{"compound": "YPtAu2", "space_group": "I-4m2", "method": "DFT (r2SCAN)", "formation enthalpy [eV/atom]": -0.80}
{"compound": "Li2GeO3", "space_group": "C2/m", "method": "DFT (r2SCAN)", "electron DOS effective mass [m_e]": 0.52, "Nc at 300 K [cm^-3]": 9.5e+18, "E_CB2 − E_CB1 [eV]": 2.18, "hole effective mass [m_e]": 2.2, "density of states effective mass of holes [m_e]": 3.1, "effective density of states at the valence band edge at 300 K [cm^-3]": 1.4e+20}